[PBEsol, with HSE06's band energies] KRhTe2 (potassium rhodium telluride) [R-3m, no. 166], carriers: electrons: electron mobility μe along the most favorable axis, from full electron–phonon matrix elements = 1100 cm² V⁻¹ s⁻¹, μn in the basal plane of a hexagonal, trigonal or tetragonal structure = 1100 cm² V⁻¹ s⁻¹, electron mobility μn parallel to c (tetragonal, trigonal or hexagonal symmetry) = 310 cm² V⁻¹ s⁻¹, μw (n-type) = 760 cm² V⁻¹ s⁻¹, electron momentum scattering time = 130 fs, absolute value of the Seebeck coefficient S at n = 10¹⁸ cm⁻³ (n-type, same model) = 420 μV/K